Simulation summary

crystal; symmetry; system; method; result
tetragonal Ti2V2W2Zn; I4/mmm; -; r2SCAN; "shear modulus G 37 GPa; Young's modulus 104 GPa"
triclinic (PH4)Cl·3HF; P1; -; r2SCAN, static, by perturbation theory; "maximum static SHG coefficient for parallel polarizations 1.65 pm/V; powder average of the second-order non-linear coefficient d at zero frequency 0.92 pm/V"
orthorhombic silver metavanadate; Fmmm; -; r2SCAN; electronic dielectric permittivity εel (r2SCAN meta-GGA) 4.76
tetragonal Os2TiAl; P4/mmm; (110) slab; r2SCAN; work function φ 4.88 eV